Computed values

single indium atom substituted into the molybdenum lattice 0.7 Å beneath the (111) face by rev-vdW-DF2 → height h of In above the top atoms of the bare surface -0.20 Å, off-site relaxation distance of indium 0.53 Å, distance from the indium atom to its nearest molybdenum neighbor 2.79 Å, net charge on indium (Bader partitioning) -0.16 e, max. host atom displacement 0.21 Å